First-principles data

With scalar-relativistic MP2, we obtain for the Cu + Hg system (two neutral atoms in free space) (lowest electronic state found, classical scattering by the repulsive part of the potential, by centre-of-mass energy) (remark: not checked against measurements) a MTCS at 100 eV of 4.69 Å² and a MTCS at 300 eV of 3.00 Å².
With rev-vdW-DF2//r²SCAN+rVV10, we obtain for a neutral C atom on Si's site in bromine-covered silicon (001) 2×1 surface (2.36 nm² cell) (remark: r2SCAN+rVV10 missed its lab check) an E_seg(9→1), top layer, negative = favourable of 0.57 eV, a segregation energy to the 2nd atomic layer from the 9th (negative = energetically favored) of -0.44 eV, a segregation energy from the ninth to the third atomic layer (between the dimer rows), negative if favourable of 0.39 eV, a ΔE_seg (L9 → L3, sub-dimer-row site), <0 favourable of -0.39 eV, a segregation energy from layer 9 to layer 4 (between dimer rows), negative if favorable of 0.25 eV and an E(layer 4, under a dimer row) − E(layer 9) of -0.38 eV.